When Si substituting for Hf at the 180° domain wall on (010) in ferroelectric orthorhombic (Pca2_1) HfO₂ (with the tetragonal pattern kept and the polar layers in register, charge 0, defect at (0, 0, 0) of the non-polar parent's cell, one defect per 53 Å² of wall, wall moving with oxygen staying in its cation tetrahedron) is calculated with r2SCAN+rVV10 (remark: not checked against measurements), the energy barrier for moving the defect-free domain wall over the same wall area is 0.264 eV.
We ran rev-vdW-DF2 on single Mo atom on freestanding 1H-phase NbS₂ monolayer with two S vacancies on opposite faces at nearest sites (where it lands) (remark: the same calculation in r2SCAN+rVV10 missed its lab check) and found that its perpendicular distance from the mid-plane of the sheet is 1.52 angstrom.
When the Va_Y defect in C-type yttrium(III) oxide (charge +2, spin 3/2, on the Y site with 6 O at a mean 2.28 Å, about C2 symmetry) is calculated with PBEsol on HSE06 geometries (remark: the state is in doubt; the ground state is unsure), the combined contribution of all oxygen atoms to the net spin magnetisation is 3.04 electrons and the combined contribution of all yttrium atoms to the net spin magnetisation is -0.04 electrons.
When a Ga atom (bonded to 4 O; 3.94 Å from the defect) at interstitial H (charge -1; as H on metal; nearest metals In at 1.8 Å, Zn at 2.0 Å, Zn at 2.5 Å, Ga at 3.2 Å and Zn at 3.2 Å) in a-InGaZnO₄ cooled at a rate of 270 × 10¹² K/s is calculated with HSE06 on r2SCAN geometries (remark: such values missed their lab check; a learned potential made the glass; usually not the lowest form at this charge; includes a lasting rearrangement of the glass), the C_Q (e²qQ/h) of ⁷¹Ga is 19.2 MHz.
We ran r2SCAN with HSE06 band edges on the Ta_Al defect in CuAu-ordered Ga₀.₅Al₀.₅As (an ordered alloy, with the pure elements as reservoirs) (remark: not checked against measurements) and found that its formation energy with the Fermi level at midgap is 2.66 eV and its thermodynamically stable charge state at EF = E_VBM + Eg/2 is 0.00 e.
We ran r2SCAN on an O atom (bonded to 1 Ga and 3 Zn; 3.52 Å from the defect) at an O vacancy holding one H (charge +1; as H on metal; the missing O was bonded to 1 Ga and 2 Zn; nearest metals Ga at 1.9 Å, Zn at 2.0 Å, Zn at 2.6 Å, Zn at 2.8 Å and Zn at 2.9 Å) in amorphous gallium zinc oxide with an atomic Ga:Zn ratio of 1:5 (remark: not checked against measurements; a learned potential made the glass; includes a lasting rearrangement of the glass; without the cell's charged background, about 0.2 eV higher per unit of positive charge; with the core hole its sign may differ) and found that its initial-state O 1s core-level shift (CLS) from the mean O binding energy in the defect-free film is 0.82 eV and its initial-state O 1s core-level binding energy shift relative to the same atom in the defect-free structure is 0.28 eV.
We ran r2SCAN+rVV10 on a lone Pt adatom on Pt(111) strained biaxially by −1.5% (remark: the program warned about an electronic state) and found that its nearest Pt neighbor distance at the minimum-energy binding site is 2.54 angstrom, its height above the topmost atom of the clean surface at the most stable adsorption site is 1.92 angstrom, its QTAIM (Bader) charge at the minimum-energy site is -0.02 e, its Hirshfeld spin moment (absolute value) of the adsorbed atom at its global-minimum adsorption site is 0.00 μB and its hcp-hollow energy minus fcc-hollow energy is 0.240 eV.
We ran LAK on r2SCAN geometries on an O atom (bonded to 3 Zn at 1.89 to 1.92 Å) in amorphous In-Ga-Zn oxide (In:Ga:Zn = 1:3:6) (defect-free, quenched sample 3) (remark: such values missed their lab check; a learned potential made the glass) and found that its ¹⁷O NMR quadrupolar coupling parameter C_Q is 2.75 MHz.
We ran HSE06-D3(BJ)//r2SCAN+rVV10 on the reaction Si-H* + MoCl5 → Si-MoCl4* + HCl (ligand exchange on a hydrogen-ended surface) on Si(100)-(2×1), with one H on each dimer atom (1.18 nm² cell) (remark: not checked against measurements) and found that its activation energy from the adsorbed state is 0.63 eV, its ETS relative to separated reactants is -0.33 eV, its ΔE‡_rev (adsorbed products) is 0.66 eV and its overall energy barrier including desorption (largest rise from any state to a later one) is 0.63 eV.
We ran r2SCAN+rVV10 on an N atom (bonded to 3 C; one of 2 alike) of intact adsorbed 1,3-dimethylimidazol-2-ylidene on bare, unpassivated (100) TiN (coverage 0.86 per nm²) and found that its min. N-C bond distance is 1.37 angstrom, its d_max(N–C) is 1.45 angstrom and its height along the surface normal, measured from the adsorbate-free slab's topmost heavy atom is 3.2 angstrom.
We ran scalar-relativistic MP2 on a neutral Na atom interacting with a neutral Se atom in vacuum (lowest electronic state found, relative to the separate atoms) (remark: not checked against measurements) and found that its E_int at R = 1.1 Å is 39.52 eV, its E_int at R = 1.2 Å is 26.74 eV, its E_int at R = 1.3 Å is 18.44 eV, its E_int at R = 1.4 Å is 12.71 eV, its E_int at R = 1.5 Å is 8.545 eV and its E_int at R = 1.6 Å is 5.461 eV.
When a neutral Zn atom interacting with a neutral Xe atom in vacuum (lowest electronic state found, relative to the separate atoms) is calculated with scalar-relativistic ωB97M-V (remark: not checked against measurements), the E_int at R = 3.5 Å is 0.046 eV and the E_int at R = 3.75 Å is 0.005 eV.
When Ta on Mo's site in 2H-MoTe2 (P63/mmc) (with the pure elements as reservoirs) is calculated with r2SCAN+rVV10 with HSE06 band edges (remark: not checked against measurements), the formation energy with the Fermi level at midgap is -0.45 eV and the thermodynamically stable charge state at EF = E_VBM + Eg/2 is -1 e.
When wurtzite AlN with Sr on 8.33% of the cation sites and Si on 8.33% of the cation sites (stress-free, one quasi-random Al40Sr4Si4N48 cell, single domain) is calculated with HSE06 (remark: not checked against measurements), the piezoelectric coefficient e33 is 1.27 C m⁻², the piezoelectric coefficient e31 is -0.45 C m⁻², the piezoelectric coefficient e15 is -0.40 C m⁻² and the e31,f is -0.86 C m⁻².
We ran a collision-limit estimate on ωB97M-V//PBE0-D3(BJ) on the gas-phase reaction BiH2(NCO) → BiH2 + NCO (remark: not checked against measurements) and found that its log10 of the upper-bound first-order rate constant (s⁻¹) in the high-pressure limit at 200 °C is -12.9, its log10 of the upper-bound first-order rate constant (s⁻¹) in the high-pressure limit at 300 °C is -7.6 and its log10 of the upper-bound first-order rate constant (s⁻¹) in the high-pressure limit at 400 °C is -3.8.
We ran DLPNO-CCSD(T)/CBS//B3LYP-D4 plus ωB97M-V/SMD solvation on the hydrolytic cleavage of the Si-Si bond of SiH₂(OH)-SiF₃ in liquid water (cluster model for Si) (3 further explicit waters, in pure water, associative path) (remark: this method missed its lab check) and found that its G(reactant complex) − G(separated reactants) at 25 °C is 18.1 kJ/mol, its ΔG for forming the first intermediate, an adduct, from the separate reactants at 25 °C is 32.9 kJ/mol, its relative Gibbs energy of the adduct INT2 (25 °C, separated reactants as zero) is 65.0 kJ/mol, its free-energy change for forming the third intermediate (cleaved bond, new group at the reaction centre) from the separated reactants at 25 °C is 52.1 kJ/mol and its Gibbs free energy change from the separated reactants to the product complex at 25 °C is -93.5 kJ/mol.
When non-polar orthorhombic HfO₂ (space group Pbcn) co-doped with 12.5 cat.% Lu and 12.5 cat.% Ta (stress-free, one quasi-random Hf24Lu4Ta4O64 cell) is calculated with PBEsol (remark: not checked against measurements), the energy relative to the polar orthorhombic Pca2_1 phase is 44.0 meV per formula unit.
When monoclinic (P21/c) HfO₂ with Si on 12.5% of cation sites, the dopants filling adjacent cation planes in turn, normal to the polar phase's b axis (stress-free, Hf28Si4O64 cell) is calculated with r2SCAN+rVV10 (remark: not checked against measurements; the monoclinic phase is strongly distorted), the mean high-frequency relative permittivity is 4.43.
We ran r2SCAN + a Boltzmann size-effect model on Ni3Si (Pm-3m) ((001) top surface, current along [100], single crystal with fully diffuse surfaces) (remark: not checked against measurements; its bulk resistivity comes from a calculation that missed its lab check) and found that its 295 K resistivity of a square nanowire, 5 nm × 5 nm cross-section is 72.0 micro-ohm cm, its 295 K resistivity of a square nanowire, 10 nm × 10 nm cross-section is 54.3 micro-ohm cm and its 295 K resistivity of a square nanowire, 20 nm × 20 nm cross-section is 44.9 micro-ohm cm.
We ran HSE06 on r2SCAN+rVV10 geometries on defective CaTiO₃ in the perovskite structure with 1 Ca vacancy and 2 Ti-site Nb per 8 f.u. (lowest arrangement found, stress-free, space group P1) (remark: not checked against measurements) and found that its calculated band gap Eg is 3.85 eV.
We ran transition-state theory on ωB97M-V//r2SCAN+rVV10 on the reaction O-HfCl3* + H2Se → O-HfCl2(SeH)* + HCl (co-reactant's ligand exchange; following O-H* + HfCl4 → O-HfCl3* + HCl; the grafted Hf is bonded to one O and one OH of the surface) on α-cristobalite SiO₂(101) with 4.9 single Si-OH groups per nm² (1.63 nm² cell) (remark: r2SCAN+rVV10 missed its lab check on barriers; a lower path may exist; the products lie above the transition state) and found that its log10 of the rate constant in s⁻¹ from the adsorbed state at 300 °C is 3.0 and its log10 of the rate constant in s⁻¹ from the adsorbed state at 400 °C is 4.3.
When the aqueous cleavage of the Si-O bond of Si(CH3)(OH)2-OSiH3 (a cluster model of a low-k organosilicate) by water (helped by F⁻) (3 further explicit waters, etchant at 1 mol/L, associative path) is calculated with LC-ωPBE-D3(BJ)/SMD//B3LYP-D4 (remark: this method missed its lab check), the G(reactant complex) − G(separated reactants) at 25 °C is 14.6 kJ/mol, the relative Gibbs energy of TS1 (Si-O formation, 25 °C, separated reactants taken as zero) is 80.1 kJ/mol, the ΔG(INT) vs. separated reactants (adduct, 25 °C) is 76.0 kJ/mol, the Gibbs free energy ΔG at 25 °C of the second transition state, in which the Si–O bond breaks and H is transferred, referenced to infinitely separated reactants is 106.3 kJ/mol and the Gibbs free energy change from the separated reactants to the product complex at 25 °C is 24.4 kJ/mol.
When the S_O defect in alpha-tellurium dioxide is calculated with r2SCAN, the Q_Bader(S), q = +4 is 1.31 e, the Q_Bader(S), q = 0 is -0.75 e and the Q_Bader(S), q = -2 is -0.78 e.
When (111) cleavage with B occupying interstitial sites on the fracture plane in copper (#225) (4.52 B per nm² or 1 per 4 primitive cells of the plane, neutral cell, cut between atomic planes 2.06 Å apart) is calculated with r2SCAN, the tensile stress across the cleavage plane when rigidly opened by 0.25 Å is 18.3 GPa, the tensile stress across the cleavage plane when rigidly opened by 0.45 Å is 23.5 GPa, the tensile stress across the cleavage plane when rigidly opened by 0.58 Å is 24.2 GPa, the tensile stress across the cleavage plane when rigidly opened by 0.65 Å is 24.0 GPa, the tensile stress across the cleavage plane when rigidly opened by 0.9 Å is 21.4 GPa and the tensile stress across the cleavage plane when rigidly opened by 1.4 Å is 13.3 GPa.
We ran r2SCAN on fcc Ir(111) capped with a thin melt-quenched Ru layer (layer of 31 atoms per nm², mean of 2 samples, 102 Å² surface cell) (remark: a learned potential made the layer) and found that its average interfacial Ir-Ru bond length (added atoms to substrate) is 2.68 angstrom.
When an O atom (bonded to 2 In and 1 Ga; 3.19 Å from the defect) (the higher in shift of 2 such) at an O vacancy (charge 0; the missing O was bonded to 3 In and 1 Ga; nearest metals In at 1.9 Å, In at 2.2 Å, In at 2.5 Å, Ga at 3.1 Å and Ga at 3.5 Å) in amorphous indium gallium oxide with an atomic In:Ga ratio of 3:1 is calculated with r2SCAN (remark: not checked against measurements; a learned potential made the glass; it may ionize in a larger cell; includes a lasting rearrangement of the glass; with the core hole its sign may differ), the initial-state O 1s core-level shift (CLS) from the mean O binding energy in the defect-free film is -0.18 eV and the initial-state O 1s core-level binding energy shift relative to the same atom in the defect-free structure is -0.01 eV.
When the Liᵢ defect in CdI2-type hafnium disulphide is calculated with r2SCAN+rVV10, the Q_Bader(Li), q = +1 is 0.90 e.
When the gas-phase dissociative electron attachment e⁻ + InMe(OiPr) → In(OiPr) + CH3⁻ is calculated with CCSD(T)//ωB97X-D3(BJ) (remark: not checked against measurements), the thermodynamic threshold (T = 0 K) is 0.54 eV.
When Rh(EtCp)(cod) adsorbed on Rh(111) (cod: 1,5-cyclooctadiene) is calculated with r2SCAN+rVV10//rev-vdW-DF2 (remark: the same calculation in rev-vdW-DF2 missed its lab check; the slab's lower magnetic state isn't used), the adsorption energy ΔE_ads (exothermic negative) is -1.96 eV and the formation energy, ΔE_form, using solid Rh, CH₄ gas and H₂ gas as references is 14.90 eV.
When cyclo[CH(SiCl2)CHCHCHCH] adsorbed on Si-terminated C49-TiSi2(021) (axes a < c < b) is calculated with rev-vdW-DF2 (remark: this method missed its lab check), the formation energy (gas-phase reference states: HCl, SiH₄, CH₄, H₂) is 2.90 eV.
When interstitial Ga in amorphous Si₂N₂O (charge +2, Fermi level at mid-gap, mean over cells' lowest sites) is calculated with r2SCAN+rVV10 on r2SCAN geometries (remark: not checked against measurements; a learned potential made the glass; the guest binds to a flaw of the glass in some cells; the glass settled further in some cells), the E_sol (ref. bulk Ga) is 3.32 eV and the solution energy relative to an isolated Ga atom is 0.28 eV.
When a vacancy on an O site in an Mo(110)/a-SiO₂/Mo(110) stack enriched by 1.8 O atoms per square nanometre (3.6 Å from the electrode's outer plane at interface 2, in the amorphous SiO2, at a site bonded to 2 Si, 8.9×10¹³ per cm²) is calculated with r2SCAN (remark: one site in one model; includes a wider rearrangement of the stack; another form of the defect shifts it differently; only its sign was checked against measurements), the ΔΦe, positive for increasing effective work function is 0.00 eV.